First-principles data

With RPBE at r2SCAN's lattice, we obtain for a defect pair of Al-site C and H in an interstitial position in α-alumina in #167 (charge 0, C3 symmetry, local vibrational mode: the 3rd highest of 4) (remark: its lab check passed, but had no case like this) a harmonic wavenumber of 998 1/cm. With rev-vdW-DF2, we obtain for the band of the bend of SiH bonded to Cl and two Si (the higher in wavenumber of 2 such; one mode per cell) at the reacting site before the step Cl* + H* → HCl(g) (with one atom from each of two neighbouring top atoms that aren't dimerised (SiH-Cl and SiH-H); each site atom also has an outer H) on Si(001)-2×1 with adsorbed H on all spectator sites (computational cell 2.4 nm² in area) a harmonic wavenumber of 736 1/cm. With PBEsol, we obtain for the band of the O-H stretch of OH bonded to Hf (the 3rd highest in wavenumber of 3 such; one mode per cell) at the reacting site before the step Hf-O-H* + ZrCl4 → Hf-O-ZrCl3* + HCl (earlier: HfCl4 binds at O-H and loses Cl as HCl, then H2O replaces the grafted group's Cl with OH, releasing HCl (three times)) on α-cristobalite SiO2(101) with 4.9 single silanols per nm² (1.6 nm² cell) (remark: such values missed their lab check in r2SCAN+rVV10) a harmonic wavenumber of 3709 1/cm. Calculations on the band of the rock of NH2 bonded to two Si (one mode per cell) at the reacting site after the step N-H* + MoCl5 → N-MoCl4* + HCl on (0001) face of beta-Si3N4 carrying 6.0 NH2 sites and 6.0 NH sites per nm² (computational cell 1.5 nm² in area) with PBEsol (remark: such values missed their lab check in r2SCAN+rVV10; the product may have lower forms; less sure, as it couples to atoms that were held) yield a harmonic wavenumber of 786 1/cm. With r2SCAN+rVV10, we obtain for the band of the bend of GeH bonded to three Ge (the higher in wavenumber of 2 such; one mode per cell) at the reacting site after the step O-H* + Hf(NMe2)4 → O-Hf(NMe2)3* + HNMe2 on fully passivated Ge(100)-2×1 with one OH on each dimer atom along one side of the row and one H on each along the other (computational cell 1.3 nm² in area) (remark: the product may have lower forms) a harmonic wavenumber of 601 1/cm and a harmonic wavenumber ν̃ of the deuterated analogue (D instead of H) of 426 1/cm. Calculations on a defect pair of C-site O and H in an interstitial position in 4H-silicon carbide (4H polytype, charge -1, C1 symmetry, local vibrational mode: the highest of 4) with PBEsol at r2SCAN's lattice yield a harmonic wavenumber of 1801 1/cm. Calculations on As on C's site next to interstitial C in C in Fd-3m (charge 0, Cs symmetry, local vibrational mode: the 4th highest of 4 found about its light atoms) with r2SCAN (remark: the defect's name may not fit its relaxed structure; the defect has a further local mode, which wasn't calculated) yield a harmonic wavenumber of 1442 1/cm and a harmonic LVM frequency (defect carbon as ¹³C instead of ¹²C) of 1428 1/cm. Calculations on a defect pair of Hf-site Si and F in an interstitial position in baddeleyite-type hafnium oxide (charge -1, C1 symmetry, local vibrational mode: the 3rd highest of 4) with r2SCAN (remark: its lab check passed, but had no case like this) yield a harmonic wavenumber of 969 1/cm, a harmonic frequency with the defect's ²⁸Si replaced by ³⁰Si of 962 1/cm and a harmonic LVM frequency with one ¹⁶O located 1.60 Å from the defect Si replaced by ¹⁸O of 944 1/cm.